DFT results

Crystal, Case, Functional, Remark, A_iso(¹⁷⁷Hf) [MHz], ¹⁷⁷Hf dipolar HFC A_dip (A∥ = A_iso + 2A_dip) [MHz]
baddeleyite-type hafnium oxide, "nearest-neighbor La_Hf–V_O pair, charge +2, spin 1/2, on the O site with 3 Hf at a mean 2.08 Å, about C1 symmetry, nucleus: Hf with 7 O at 2.06 to 2.18 Å, 4.34 Å from the atom with the most spin", r2SCAN on HSE06 geometries, the isotropic part lacks core polarization, 3.90, 1.18